DFT results

- NiBiSe [Pmn21]: rVV10 calculated energy band gap 0.00 eV
- Au1 Lu1 O2 [P6_3/mmc, No. 194]: PBEsol calculated direct gap Eg,dir 2.470 eV
- VSe (vanadium monoselenide) [P6_3/mmc, No. 194], biaxially strained by -2.4% in the (0001) plane: LDA+SOC (remark: not the ground state) near-Fermi-level density of states (DOS, window half-width ≈ 0.2 eV) 1.397 states/eV per atom, largest local spin magnetic moment μ_spin 1.960 Bohr magnetons, largest orbital moment magnitude on any atom 0.044 Bohr magnetons
- Ag2 H1 P1 S4 [P1, No. 1]: PBEsol average volume per atom 18.8 Å^3/atom